When the etch step (*O)2SiF2 + HF(g) + H2O(g) → (*O)SiF3 + *OH + H2O(g) (HF breaking the Si-O back bond, with H2O as the proton's relay) on α-quartz SiO2(0001) with 9.7 F per nm² (1.44 nm² cell) is calculated with r²SCAN+rVV10 (remark: not checked against measurements), the ΔE_ads of the co-adsorbed reactant pair (negative if favorable) is -0.87 eV, the E(separated products) − E(separated reactants) at the best site found is -0.44 eV and the ΔE_rxn from isolated reactants to adsorbed products (before desorption) is -0.72 eV.

When the etch step (*Ge)3GeF + H2O(g) + H2O(g) → (*Ge)3Ge(OH) + HF(g) + H2O(g) (H2O replacing F, with a second H2O as the proton's relay) on Ge(111) whose top-layer Ge atoms each carry one F (1.25 nm² cell) is calculated with r²SCAN+rVV10 (remark: not checked against measurements), the pre-reaction coadsorption energy of both molecules, negative when bound is -1.29 eV, the energy of reaction between the separated reactants and the separated products is 0.14 eV, the energy of reaction from the isolated reactants to the adsorbed products, without desorption is -1.18 eV and the combined desorption energy of the two gas-phase products is 1.32 eV.

When the etch step (*N)SiF3 + HF(g) + H2O(g) → *NH + H2O(g) + SiF4(g) (HF breaking the last Si-N back bond, with H2O as the proton's relay; once the site has reacted with 2 HF) on (0001) surface of β-Si3N4 terminated by OH (6.0 nm⁻²) and NH (6.0 nm⁻²) (1.50 nm² cell) is calculated with HSE06-D3(BJ)//r²SCAN+rVV10 with a CCSD(T) cluster correction (remark: not checked against measurements; the adsorbed state has already changed a bond; the reference surface relaxed to a lower form; the surface is metastable, as it has a lower form), the ΔE_ads of the co-adsorbed reactant pair (negative if favorable) is -1.07 eV.

When the etch step (*Ge)(*GeH)(*Si)Si(OH) + H2O(g) + H2O(g) → (*Ge)(*Si)Si(OH)2 + *GeH2 + H2O(g) (H2O breaking the Si-Ge dimer bond, with a second H2O as the proton's relay) on H-covered Si0.5Ge0.5(100) surface (2×1, 1 H on each dimer atom) (at the Si that starts bonded to O at 1.66, Si at 2.36, Ge at 2.40 and Ge at 2.46 Å, whose 2.46 Å bond breaks, 1.22 nm² cell) is calculated with rev-vdW-DF2//r²SCAN+rVV10 (remark: not checked against measurements; one random arrangement of the alloy), the ΔE_ads of the co-adsorbed reactant pair (negative if favorable) is -0.86 eV, the net energy change from isolated reactants to isolated products is -0.91 eV, the ΔE_rxn from isolated reactants to adsorbed products (before desorption) is -1.10 eV and the energy required to desorb the volatile reaction product is 0.19 eV.